formula	case	functional	remark	core-level Zn 2p binding-energy shift (relative to its element's mean in the defect-free film) [eV]
amorphous InGaZnO4	Zn atom (neighbours O at 1.87, 1.99, 2.06, 2.08 and 2.26 Å; nearest metal Ga at 2.90 Å), defect-free, quenched sample 5	HSE06 ΔSCF on r²SCAN geometries	not checked against measurements; a learned potential made the glass	-0.32